Relaxed structures from a DFT study of Zr(CH3C(CH2)CH3)Cl3 adsorbed on Al-terminated D023-ZrAl3(110)

They can include metastable forms and reference structures, such as a clean host or a free molecule. Learned potentials proposed many of the starting structures, and made any amorphous part.

A slab (Al66C4Cl3H8Zr19), relaxed in rev-vdW-DF2 with the first 48 atoms held:
100
Lattice="12.1265 0 0 -0.2084 12.1247 0 0 0 27.5" pbc="T T F"
Al 6.063 0 6
Al 0.993 1.01 6
Al 8.05 2.021 6
Al 2.979 3.031 6
Al 10.036 4.042 6
Al 4.966 5.052 6
Al -0.104 6.062 6
Al 6.952 7.073 6
Al 1.882 8.083 6
Al 8.938 9.094 6
Al 3.869 10.104 6
Al 10.925 11.114 6
Al 3.529 0.505 7.417
Zr 10.662 1.439 7.417
Zr 5.437 2.602 7.417
Al 0.444 3.537 7.417
Al 7.502 4.546 7.417
Zr 2.508 5.481 7.417
Zr 9.41 6.644 7.417
Al 4.416 7.579 7.417
Al 11.474 8.588 7.417
Zr 6.481 9.523 7.417
Zr 1.256 10.685 7.417
Al 8.389 11.62 7.417
Al 6.063 0 8.834
Al 0.993 1.01 8.834
Al 8.05 2.021 8.834
Al 2.979 3.031 8.834
Al 10.036 4.042 8.834
Al 4.966 5.052 8.834
Al -0.104 6.062 8.834
Al 6.952 7.073 8.834
Al 1.882 8.083 8.834
Al 8.938 9.094 8.834
Al 3.869 10.104 8.834
Al 10.925 11.114 8.834
Zr 3.451 0.581 10.25
Al 10.584 1.516 10.25
Al 5.515 2.525 10.25
Zr 0.522 3.46 10.25
Zr 7.423 4.623 10.25
Al 2.43 5.558 10.25
Al 9.488 6.567 10.25
Zr 4.495 7.502 10.25
Zr 11.396 8.665 10.25
Al 6.403 9.599 10.25
Al 1.334 10.608 10.25
Zr 8.467 11.543 10.25
Al 6.068 0.001 11.581
Al 8.048 2.022 11.58
Al 10.036 4.044 11.568
Al 12.021 6.065 11.614
Al 1.883 8.085 11.579
Al 3.883 10.097 11.555
Al 0.993 1.009 11.685
Al 2.966 3.023 11.698
Al 4.976 5.072 11.705
Al 6.944 7.058 11.729
Al 8.956 9.099 11.724
Al 10.911 11.091 11.721
Zr 10.641 1.445 13.038
Zr 5.443 2.603 13.039
Zr 9.43 6.628 13.045
Zr 6.493 9.536 13.04
Zr 1.288 10.666 13.033
Zr 2.492 5.502 13.094
Al 4.516 7.524 13.323
Al 3.469 0.575 13.403
Al 0.495 3.465 13.372
Al 7.412 4.642 13.362
Al 11.462 8.602 13.422
Al 8.469 11.549 13.427
Al 6.078 0.013 14.225
Al 8.036 2.023 14.232
Al 9.996 4.027 14.208
Al 3.916 10.144 14.188
Al 1.928 8.156 14.304
Al 11.982 6.012 14.377
Al 0.973 0.979 14.458
Al 8.985 9.089 14.536
Al 10.936 11.081 14.533
Al 2.999 2.999 14.564
Al 4.932 4.985 14.599
Al 6.992 7.092 14.681
Zr 2.563 5.702 16.078
C 5.066 5.589 16.613
C 6.321 6.513 16.575
Cl 2.434 8.11 16.717
H 7.727 4.832 16.751
Cl 0.095 5.659 16.753
H 5.247 8.422 16.824
Cl 2.674 3.324 16.933
H 5.333 4.615 17.062
C 7.493 5.788 17.249
H 8.411 6.399 17.238
C 6.045 7.834 17.302
H 6.945 8.47 17.331
H 4.361 6.02 17.382
H 7.25 5.566 18.307
H 5.74 7.639 18.35

A slab (Al66C4Cl3H8Zr19), relaxed in rev-vdW-DF2 with the first 48 atoms held:
100
Lattice="12.1265 0 0 -0.2084 12.1247 0 0 0 27.5" pbc="T T F"
Al 6.063 0 6
Al 0.993 1.01 6
Al 8.05 2.021 6
Al 2.979 3.031 6
Al 10.036 4.042 6
Al 4.966 5.052 6
Al -0.104 6.062 6
Al 6.952 7.073 6
Al 1.882 8.083 6
Al 8.938 9.094 6
Al 3.869 10.104 6
Al 10.925 11.114 6
Al 3.529 0.505 7.417
Zr 10.662 1.439 7.417
Zr 5.437 2.602 7.417
Al 0.444 3.537 7.417
Al 7.502 4.546 7.417
Zr 2.508 5.481 7.417
Zr 9.41 6.644 7.417
Al 4.416 7.579 7.417
Al 11.474 8.588 7.417
Zr 6.481 9.523 7.417
Zr 1.256 10.685 7.417
Al 8.389 11.62 7.417
Al 6.063 0 8.834
Al 0.993 1.01 8.834
Al 8.05 2.021 8.834
Al 2.979 3.031 8.834
Al 10.036 4.042 8.834
Al 4.966 5.052 8.834
Al -0.104 6.062 8.834
Al 6.952 7.073 8.834
Al 1.882 8.083 8.834
Al 8.938 9.094 8.834
Al 3.869 10.104 8.834
Al 10.925 11.114 8.834
Zr 3.451 0.581 10.25
Al 10.584 1.516 10.25
Al 5.515 2.525 10.25
Zr 0.522 3.46 10.25
Zr 7.423 4.623 10.25
Al 2.43 5.558 10.25
Al 9.488 6.567 10.25
Zr 4.495 7.502 10.25
Zr 11.396 8.665 10.25
Al 6.403 9.599 10.25
Al 1.334 10.608 10.25
Zr 8.467 11.543 10.25
Al 8.056 2.022 11.615
Al 10.035 4.041 11.598
Al -0.097 6.062 11.555
Al 1.886 8.088 11.58
Al 3.864 10.103 11.581
Al 5.86 12.118 11.562
Al 1.008 1.036 11.731
Al 2.995 3.036 11.675
Al 4.993 5.064 11.724
Al 6.937 7.047 11.716
Al 8.934 9.091 11.678
Al 10.911 11.113 11.7
Zr 5.47 2.571 13.042
Zr 2.508 5.501 13.035
Zr 9.431 6.627 13.026
Zr 6.455 9.513 13.028
Zr 1.253 10.684 13.039
Zr 10.658 1.467 13.073
Al 8.442 11.554 13.344
Al 3.435 0.578 13.414
Al 0.534 3.462 13.448
Al 7.493 4.544 13.412
Al 4.487 7.502 13.43
Al 11.394 8.678 13.423
Al -0.078 6.099 14.184
Al 1.878 8.103 14.228
Al 3.848 10.101 14.229
Al 5.822 12.084 14.197
Al 8.045 1.935 14.404
Al 3.048 3.073 14.434
Al 10.065 4.1 14.353
Al 8.894 9.065 14.443
Al 5.014 5.047 14.54
Al 6.957 7.024 14.532
Al 10.914 11.128 14.575
Al 0.986 0.922 14.696
Zr 10.811 1.713 16.258
H 2.096 1.455 16.679
Cl 8.224 1.527 16.721
H 1.52 3.921 16.708
Cl 10.115 4.193 16.68
C 1.034 1.193 16.836
Cl 10.431 11.275 16.859
H 1.006 0.205 17.32
C 0.343 2.312 17.571
C 1.113 3.605 17.685
H 0.474 4.425 18.047
H 1.968 3.506 18.382
H 10.798 1.294 18.643
C 11.716 1.91 18.83
H 11.376 2.797 19.382
H 0.193 1.268 19.499

A slab (Al66C4Cl3H8Zr19), relaxed in rev-vdW-DF2 with the first 48 atoms held:
100
Lattice="12.1265 0 0 -0.2084 12.1247 0 0 0 27.5" pbc="T T F"
Al 6.063 0 6
Al 0.993 1.01 6
Al 8.05 2.021 6
Al 2.979 3.031 6
Al 10.036 4.042 6
Al 4.966 5.052 6
Al -0.104 6.062 6
Al 6.952 7.073 6
Al 1.882 8.083 6
Al 8.938 9.094 6
Al 3.869 10.104 6
Al 10.925 11.114 6
Al 3.529 0.505 7.417
Zr 10.662 1.439 7.417
Zr 5.437 2.602 7.417
Al 0.444 3.537 7.417
Al 7.502 4.546 7.417
Zr 2.508 5.481 7.417
Zr 9.41 6.644 7.417
Al 4.416 7.579 7.417
Al 11.474 8.588 7.417
Zr 6.481 9.523 7.417
Zr 1.256 10.685 7.417
Al 8.389 11.62 7.417
Al 6.063 0 8.834
Al 0.993 1.01 8.834
Al 8.05 2.021 8.834
Al 2.979 3.031 8.834
Al 10.036 4.042 8.834
Al 4.966 5.052 8.834
Al -0.104 6.062 8.834
Al 6.952 7.073 8.834
Al 1.882 8.083 8.834
Al 8.938 9.094 8.834
Al 3.869 10.104 8.834
Al 10.925 11.114 8.834
Zr 3.451 0.581 10.25
Al 10.584 1.516 10.25
Al 5.515 2.525 10.25
Zr 0.522 3.46 10.25
Zr 7.423 4.623 10.25
Al 2.43 5.558 10.25
Al 9.488 6.567 10.25
Zr 4.495 7.502 10.25
Zr 11.396 8.665 10.25
Al 6.403 9.599 10.25
Al 1.334 10.608 10.25
Zr 8.467 11.543 10.25
Al 6.062 0.006 11.543
Al 8.054 2.025 11.579
Al 10.034 4.037 11.579
Al 12.015 6.067 11.56
Al 1.886 8.091 11.602
Al 3.868 10.107 11.642
Al 1.01 1.02 11.702
Al 2.983 3.04 11.677
Al 4.977 5.076 11.719
Al 6.926 7.058 11.719
Al 8.935 9.09 11.684
Al 10.918 11.094 11.711
Zr 10.66 1.433 13.04
Zr 5.456 2.605 13.036
Zr 2.481 5.507 13.034
Zr 9.401 6.619 13.03
Zr 6.468 9.544 13.03
Zr 1.279 10.685 13.069
Al 3.481 0.565 13.432
Al 0.513 3.459 13.395
Al 7.422 4.617 13.435
Al 4.416 7.573 13.399
Al 11.398 8.65 13.356
Al 8.504 11.528 13.454
Al 6.12 0.029 14.157
Al 8.071 2.018 14.226
Al 10.032 4.021 14.228
Al 11.983 6.034 14.193
Al 3.01 3.079 14.445
Al 1.803 8.066 14.362
Al 4.954 5.1 14.54
Al 6.901 7.078 14.537
Al 8.911 9.043 14.461
Al 3.938 10.102 14.469
Al 0.94 1.018 14.578
Al 10.973 11.1 14.631
Zr 1.731 10.687 16.237
H 5.13 10.404 16.436
H 4.805 0.738 16.675
Cl 1.543 8.133 16.703
C 4.082 10.146 16.658
Cl 1.307 1.056 16.852
Cl 11.266 10.53 16.879
H 4.067 9.12 17.055
C 3.453 11.211 17.504
C 4.452 0.365 17.652
H 3.847 1.165 18.104
H 5.345 0.214 18.29
H 1.781 10.2 18.587
C 2.747 10.744 18.766
H 3.343 10.014 19.344
H 2.488 11.597 19.407

A slab (Al66C4Cl3H8Zr19), relaxed in rev-vdW-DF2 with the first 48 atoms held:
100
Lattice="12.1265 0 0 -0.2084 12.1247 0 0 0 27.5" pbc="T T F"
Al 6.063 0 6
Al 0.993 1.01 6
Al 8.05 2.021 6
Al 2.979 3.031 6
Al 10.036 4.042 6
Al 4.966 5.052 6
Al -0.104 6.062 6
Al 6.952 7.073 6
Al 1.882 8.083 6
Al 8.938 9.094 6
Al 3.869 10.104 6
Al 10.925 11.114 6
Al 3.529 0.505 7.417
Zr 10.662 1.439 7.417
Zr 5.437 2.602 7.417
Al 0.444 3.537 7.417
Al 7.502 4.546 7.417
Zr 2.508 5.481 7.417
Zr 9.41 6.644 7.417
Al 4.416 7.579 7.417
Al 11.474 8.588 7.417
Zr 6.481 9.523 7.417
Zr 1.256 10.685 7.417
Al 8.389 11.62 7.417
Al 6.063 0 8.834
Al 0.993 1.01 8.834
Al 8.05 2.021 8.834
Al 2.979 3.031 8.834
Al 10.036 4.042 8.834
Al 4.966 5.052 8.834
Al -0.104 6.062 8.834
Al 6.952 7.073 8.834
Al 1.882 8.083 8.834
Al 8.938 9.094 8.834
Al 3.869 10.104 8.834
Al 10.925 11.114 8.834
Zr 3.451 0.581 10.25
Al 10.584 1.516 10.25
Al 5.515 2.525 10.25
Zr 0.522 3.46 10.25
Zr 7.423 4.623 10.25
Al 2.43 5.558 10.25
Al 9.488 6.567 10.25
Zr 4.495 7.502 10.25
Zr 11.396 8.665 10.25
Al 6.403 9.599 10.25
Al 1.334 10.608 10.25
Zr 8.467 11.543 10.25
Al 8.044 2.011 11.557
Al 10.033 4.037 11.617
Al -0.096 6.077 11.608
Al 1.888 8.088 11.556
Al 3.866 10.106 11.585
Al 5.851 12.123 11.582
Al 0.987 1.016 11.691
Al 2.967 3.026 11.717
Al 4.966 5.064 11.693
Al 6.944 7.056 11.715
Al 8.949 9.101 11.713
Al 10.908 11.097 11.704
Zr 10.627 1.424 13.006
Zr 5.429 2.609 13.041
Zr 9.427 6.628 13.032
Zr 6.464 9.534 13.039
Zr 2.502 5.494 13.066
Zr 1.249 10.714 13.055
Al 0.469 3.486 13.305
Al 7.472 4.591 13.406
Al 4.481 7.531 13.402
Al 11.415 8.652 13.38
Al 8.436 11.546 13.4
Al 3.415 0.623 13.467
Al 6.038 0.006 14.23
Al 8.024 1.994 14.189
Al 1.905 8.119 14.185
Al 3.862 10.133 14.234
Al 10.028 4.034 14.392
Al 12.003 6.118 14.357
Al 5.016 5.088 14.461
Al 6.967 7.068 14.514
Al 8.951 9.084 14.523
Al 10.875 11.094 14.505
Al 0.92 0.991 14.636
Al 3.078 3.08 14.717
Zr 0.805 3.76 16.216
H 4.149 3.473 16.704
Cl 10.287 3.593 16.668
Cl 0.083 6.255 16.675
Cl 0.601 1.227 16.921
C 3.096 3.215 16.913
H 3.663 5.922 16.865
H 3.064 2.221 17.38
C 2.409 4.326 17.626
C 3.177 5.615 17.806
H 2.518 6.439 18.116
H 0.511 3.507 18.499
H 3.969 5.504 18.572
C 1.512 3.938 18.789
H 1.947 3.149 19.427
H 1.264 4.818 19.396

A slab (Al66C4Cl3H8Zr19), relaxed in rev-vdW-DF2 with the first 48 atoms held:
100
Lattice="12.1265 0 0 -0.2084 12.1247 0 0 0 27.5" pbc="T T F"
Al 6.063 0 6
Al 0.993 1.01 6
Al 8.05 2.021 6
Al 2.979 3.031 6
Al 10.036 4.042 6
Al 4.966 5.052 6
Al -0.104 6.062 6
Al 6.952 7.073 6
Al 1.882 8.083 6
Al 8.938 9.094 6
Al 3.869 10.104 6
Al 10.925 11.114 6
Al 3.529 0.505 7.417
Zr 10.662 1.439 7.417
Zr 5.437 2.602 7.417
Al 0.444 3.537 7.417
Al 7.502 4.546 7.417
Zr 2.508 5.481 7.417
Zr 9.41 6.644 7.417
Al 4.416 7.579 7.417
Al 11.474 8.588 7.417
Zr 6.481 9.523 7.417
Zr 1.256 10.685 7.417
Al 8.389 11.62 7.417
Al 6.063 0 8.834
Al 0.993 1.01 8.834
Al 8.05 2.021 8.834
Al 2.979 3.031 8.834
Al 10.036 4.042 8.834
Al 4.966 5.052 8.834
Al -0.104 6.062 8.834
Al 6.952 7.073 8.834
Al 1.882 8.083 8.834
Al 8.938 9.094 8.834
Al 3.869 10.104 8.834
Al 10.925 11.114 8.834
Zr 3.451 0.581 10.25
Al 10.584 1.516 10.25
Al 5.515 2.525 10.25
Zr 0.522 3.46 10.25
Zr 7.423 4.623 10.25
Al 2.43 5.558 10.25
Al 9.488 6.567 10.25
Zr 4.495 7.502 10.25
Zr 11.396 8.665 10.25
Al 6.403 9.599 10.25
Al 1.334 10.608 10.25
Zr 8.467 11.543 10.25
Al 6.071 0.004 11.548
Al 8.049 2.028 11.582
Al 10.032 4.04 11.585
Al 12.02 6.052 11.559
Al 1.873 8.077 11.623
Al 3.869 10.112 11.596
Al 1.008 1.022 11.721
Al 2.963 3.023 11.709
Al 4.964 5.057 11.692
Al 6.952 7.075 11.683
Al 8.952 9.119 11.733
Al 10.925 11.108 11.71
Zr 10.645 1.452 13.042
Zr 2.485 5.481 13.038
Zr 9.388 6.649 13.03
Zr 6.46 9.534 13.009
Zr 1.274 10.671 13.046
Zr 5.431 2.628 13.055
Al 4.428 7.558 13.195
Al 3.466 0.577 13.411
Al 0.496 3.473 13.405
Al 7.412 4.646 13.441
Al 11.383 8.662 13.468
Al 8.472 11.514 13.451
Al 6.097 0.025 14.171
Al 8.046 2.034 14.228
Al 10.014 4.061 14.232
Al 11.984 6.052 14.193
Al 3.872 10.165 14.311
Al 1.873 8.092 14.392
Al 0.998 1.015 14.53
Al 2.945 3.018 14.521
Al 10.943 11.127 14.517
Al 4.941 5.032 14.612
Al 7.012 7.137 14.608
Al 8.934 9.086 14.757
Zr 4.669 7.678 15.991
Cl 2.142 7.614 16.7
C 7.112 7.68 16.701
C 8.314 8.664 16.711
Cl 4.393 10.092 16.71
H 7.145 10.528 16.772
Cl 4.795 5.357 17.004
H 9.8 7.079 17.023
H 7.434 6.689 17.072
C 7.931 10.007 17.339
H 8.804 10.678 17.394
H 6.384 8.021 17.489
C 9.488 8.037 17.472
H 10.367 8.703 17.476
H 7.554 9.864 18.373
H 9.215 7.84 18.527
